Computed values

1. La2PbSb (space group Cmcm): r2SCAN+rVV10 ⟨ε_2^inter⟩ (800–2500 nm) 15
2. LaIr2GaSi (space group P4/nmm): r²SCAN V_zz(La) 7.03 ×10²¹ V/m², asymmetry parameter of the electric field gradient at La 0.00, La quadrupolar coupling constant C_Q (absolute value) 35.0 MHz, highest zero-field quadrupole resonance frequency of the La nuclei 7.50 MHz, V_zz(Ga) -3.55 ×10²¹ V/m², asymmetry parameter of the electric field gradient at Ga 0.00
3. PdInBi3 (space group C2/m): r2SCAN+rVV10 DOS at E_F with SOC 0.44 per eV per atom
4. Ba8Bi5Te (space group I-4): r2SCAN+rVV10 ω_p 1.29 eV, root-mean-square Fermi velocity 1.98 ×10⁵ m/s, electrical resistivity times electron MFP 65.4 ×10⁻¹⁶ Ω m², plasma frequency along the direction where it is lowest 1.27 eV, largest principal plasma frequency 1.34 eV, ρλ along the most favorable axis 60.8 ×10⁻¹⁶ Ω m²
5. SrGa2S4 (space group I422): r²SCAN rigidity modulus 24.4 GPa, tensile modulus 60.5 GPa, negative ratio of transverse to axial strain 0.24, crystallographic density D_x 3.54 g/cm^3, bulk modulus B 37.3 GPa, universal anisotropy 0.58
6. CsNiScS3 (space group P2_1/m): HSE calculated bandgap 0.7 eV
7. LaIn6Bi (space group Cmmm): r²SCAN real part of the dielectric function at 633 nm -22, imaginary dielectric function ε_2(633 nm) 21
8. SrCa2Si6 (space group C2/m): r²SCAN ⟨ε_2^inter⟩ (800–2500 nm) 3.5
9. LaSc5Al3 (space group P6_3/mcm): r²SCAN PDOS(E_F) of lanthanum 5d orbitals per eV per atom of La 1.08, PDOS(E_F) of lanthanum 4f orbitals per eV per atom of La 0.18, PDOS(E_F) of scandium 3d orbitals per eV per atom of Sc 1.24, PDOS(E_F) of aluminum 3p orbitals per eV per atom of Al 0.27
10. Fe2IrO6 (space group Pnnm): r2SCAN+U Bader partial charge averaged over Fe sites 1.96 e, Bader partial charge averaged over Ir sites 2.26 e, Bader partial charge averaged over O sites -1.03 e
11. La2Rh3AgSn4 (space group P-4m2), 119Sn Mössbauer spectrum: r²SCAN average Mössbauer isomer shift (IS) referenced to CaSnO3 or SnO2 1.69 mm/s
12. ordered ZrTiGe0.5Si0.5 (space group P4mm): r²SCAN net magnetization 0.18 T, Fermi-level spin polarization -13 %
13. Ca5MnS6 (space group C2/m): r²SCAN closest Mn–S contact distance 2.71 angstrom, closest Ca–S contact distance 2.80 angstrom
14. SrCu4Al8 (space group I4/mmm): r²SCAN absorption cross section per unit volume of a small sphere in water from 400 to 700 nm 8.3 μm²/μm³, absorption cross section per unit volume of a small sphere in water from 700 to 1350 nm 3.3 μm²/μm³
15. Mg3PtGa3 (space group C2/m): r²SCAN reflectance trough wavelength 530 nm, reflectivity at the dip 62 %
16. CsSb(SO4)2 (space group P212121): r²SCAN a-axis electron effective mass 0.94 m_0, conduction-band effective mass along b 1.6 m_0, effective mass of electrons along the crystallographic c axis 22 m_0
17. TaCuSi2 (space group P4/nmm): r²SCAN n(Ta 5d) per atom summed over filled states 4.5, occupied Ta 5d band center relative to the Fermi level -3.31 eV, n(Cu 3d) per atom summed over filled states 9.7, occupied Cu 3d band center relative to the Fermi level -4.35 eV, n(Si 3p) per atom summed over filled states 2.9, occupied Si 3p band center relative to the Fermi level -4.66 eV
18. K4TlF5 (space group I4/m): r2SCAN shifted to the HSE06 gap direct optical absorption onset E_onset at 1 μm⁻¹ 5.73 eV, calculated absorption threshold measured from the band-gap energy 0.10 eV, direct optical absorption onset E_onset at 10 μm⁻¹ 5.73 eV, direct absorption coefficient at 589 nm 0.00 per μm, ideal PCE at 0.5 μm absorber thickness (direct transitions only) 0.0 %
19. Mg2Ni12P7 (space group P-6): r²SCAN resistivity–mean free path product along the worst axis 20.8 ×10⁻¹⁶ Ω m²
20. Sc2Se3 (space group C2/c): r2SCAN shifted to the HSE06 gap calculated absorption threshold measured from the band-gap energy 0.65 eV, direct optical absorption onset E_onset at 10 μm⁻¹ 2.50 eV, direct absorption coefficient at 589 nm 1.6 per μm, ideal PCE at 0.5 μm absorber thickness (direct transitions only) 13.4 %
21. HfCoBC (space group P4/nmm): r²SCAN net μ_spin (SOC) 0.10 μB per formula unit
22. Li4ScOsO6 (space group C2): r²SCAN cell volume per atom 9 Å³/atom
23. YMgPt2Al2 (space group P-3m1): r²SCAN calculated bandgap 0.0 eV
24. Sc2Hf2BiSb (space group I4mm): r²SCAN ⟨ε_2^inter⟩ (800–2500 nm) 28